Calculations on the In(Sn) defect in L21 NbNi2Sn (substituted fraction x = 1/8) with r2SCAN meta-GGA (remark: doubtful) yield a ΔE_sub of -0.2 eV. Calculations on tetragonal Ti2NbRh3 in P4/mmm with optB86b-vdW yield an average DOS within approximately ±0.4 eV of the Fermi level of 0.989 states/eV per atom. Calculations on the (010) surface of InGaAl3Sb5 in Cm (4.4 Å film) with DFT (PBEsol) yield a surface energy of 0.5 J/m^2. With r2SCAN+SOC, we obtain for cubic AuSb in Fm-3m a mean atomic volume of 23 Å^3/atom. Calculations on tetragonal TaRh2 in I4_1/amd with MACE-MPA-0 (machine-learned potential) yield a mean atomic volume of 15 Å^3/atom. Calculations on the neutral V(Se) defect in orthorhombic ordered PbS0.75Se0.25 in Cmmm (pure-element reservoirs, 32-atom supercell) with rVV10 (remark: doubtful: it includes the strain energy of another functional's geometry) yield an E_f of 2.1 eV. With AM05, we obtain for the neutral Sb(In) defect (site 3 of 5) in monoclinic ordered InP0.4Sb0.6 in Cm (simulation box of 40 atoms) (remark: doubtful) a net magnetic moment of the simulation cell (spin only) of 0.220 μ_B and a maximum site-projected spin moment of 0.032 μ_B. With DFT (PBEsol), we obtain for Cl substituting for S (next to 3 Sn) in ZrSn3S4Se4 in C2/m (1 in 8) an average DOS within approximately ±0.4 eV of the Fermi level of 0.196 states/eV per atom. Calculations on the (110) surface plane of cubic ScRuNiZn in F-43m (thickness t = 6.4 Å) with HSE06 hybrid DFT (remark: doubtful: it includes the strain energy of another functional's geometry) yield a surface energy of 1.8 J/m^2. With r2SCAN meta-GGA, we obtain for the (010) surface of MnFe3Co in Imm2 (7.0 Å film) (remark: doubtful) a vacuum work function of 4.8 eV. Calculations on the (100) surface plane of famatinite-type In0.25Ga0.75N (thickness t = 6.9 Å) with HISS (remark: doubtful: it includes the strain energy of another functional's geometry) yield a surface energy of 2.8 J/m^2. With BEEF-vdW, we obtain for the neutral H(i) defect in tetragonal Y2AgGa9 in P4/mmm (pure-element reservoirs, 24-atom supercell) (remark: doubtful: it includes the strain energy of another functional's geometry) an E_f of 0.8 eV. With DFT (PBEsol), we obtain for the Ag(V) defect in monoclinic ScVO4 in C2/c (substituted fraction x = 1/4) (remark: doubtful: two programs disagree under PBEsol) a ΔE_sub of 11.0 eV. Calculations on the (100) surface plane of orthorhombic LiCaBi in Pnma (thickness t = 15.4 Å) with HSE12s yield a theoretical bandgap energy of 0.9 eV. Calculations on the (100) surface of rutile VO2 in P42/mnm (9.1 Å film) with DFT (PBEsol) yield an average DOS within approximately ±0.2 eV of the Fermi level of 0.470 states/eV per atom, a near-E_F spin polarization of 81.26 % and a maximum site-projected spin moment of 0.968 μ_B. Calculations on the P(N) defect (next to 2 In, 2 Sc and 2 Y) in monoclinic YSc4In3N8 in C2/m (substituted fraction x = 1/16) with r2SCAN+D3(BJ) yield a theoretical widest DOS gap near the Fermi level E_F of 0.817 eV and a theoretical energy of the lowest unoccupied state relative to the highest occupied state of 0.817 eV. With OFR2, we obtain for the neutral V(Sr) defect in trigonal Sr2Au3Ga6 in P31m (pure-element reservoirs, 33-atom supercell) (remark: doubtful: it includes the strain energy of another functional's geometry) an E_f of 3.2 eV. Calculations on the (001) surface plane of orthorhombic Lu2ZrO5 in Cmcm (thickness t = 16.1 Å) with SevenNet-l3i5 (machine-learned potential) yield a surface energy of 1.3 J/m^2. Calculations on the (11-20) surface plane of rhombohedral Cu6Zn in R-3 (thickness t = 10.1 Å) with DFT (PBEsol) yield an average DOS within approximately ±0.2 eV of the Fermi level of 0.314 states/eV per atom. With GAM, we obtain for the Cu(Co) defect in rhombohedral Nb2Cr3Co in R-3m (substituted fraction x = 1/4) an average DOS within approximately ±0.4 eV of the Fermi level of 1.273 states/eV per atom. With EAM (force field), we obtain for tetragonal Fe2PdNi2 in P4/mbm (remark: without LO-TO splitting) a highest-frequency Γ mode without LO–TO splitting of 364 cm-1. Calculations on the W(Ti) defect (site 3 of 3) in monoclinic Ti3PtSi4 in Pm (substituted fraction x = 1/12) with HSE06 hybrid DFT (remark: doubtful: it includes the strain energy of another functional's geometry) yield a ΔE_sub of 1.7 eV. With HSE06 hybrid DFT, we obtain for the (100) surface of Ca2NbN3 in C2/c (9.2 Å film) an ionization energy of 5.0 eV. Calculations on the (110) surface of Ti3Cu in P4/mmm (8.1 Å film) with HSE06 hybrid DFT (remark: doubtful: it includes the strain energy of another functional's geometry) yield a surface energy of 2.0 J/m^2. With r2SCAN meta-GGA, we obtain for the P(O) defect in cubic Gd2O3 in Ia-3 (substituted fraction x = 1/24) a net magnetic moment of the simulation cell (spin only) of 113 μ_B and a maximum site-projected spin moment of 6.924 μ_B. With PET-MAD-S 1.6 (machine-learned potential), we obtain for tetragonal Rh2PdZn3 in P4/mmm a Hill shear modulus of 67.05 GPa, a Young's modulus (Voigt–Reuss–Hill average) of 176.1 GPa, a C11 of 210.1 GPa, a C12 of 135.7 GPa, a C13 of 125.4 GPa and a C33 of 222.2 GPa. With r2SCAN meta-GGA, we obtain for a (100)-oriented film of NiAl2 (~13 Å thick ({111} of the parent cubic lattice), outermost Al replaced by In) (remark: doubtful: the cells may differ in a second way, such as a distortion that only some of them made, so their differences needn't come from the stated change) an average DOS within approximately ±0.2 eV of the Fermi level of 0.422 states/eV per atom. With r2SCAN+SOC, we obtain for the (110) surface plane of tetragonal RhPt in I4_1/amd (thickness t = 8.2 Å) a surface energy of 2.4 J/m^2. With DFT (PBEsol), we obtain for rhombohedral Ru4Co in R-3m a magnetization M of 0.2 Bohr magnetons per atom. Calculations on tetragonal Ti8Ir2AgAu in I4/mmm with r2SCAN meta-GGA yield an average DOS within approximately ±0.4 eV of the Fermi level of 0.521 states/eV per atom and a mixing enthalpy with respect to P4/mmm Ti4IrAu and P4/mmm Ti4IrAg of -3.819 meV atom⁻¹. Calculations on BaCuAlSi2 in I-4m2 with r2SCAN meta-GGA yield an average DOS within approximately ±0.4 eV of the Fermi level of 0.219 states/eV per atom. Calculations on the (100) surface of Nb2MoGa2 in P4/mbm (10.1 Å film) with r2SCAN meta-GGA yield a vacuum work function of 4.3 eV.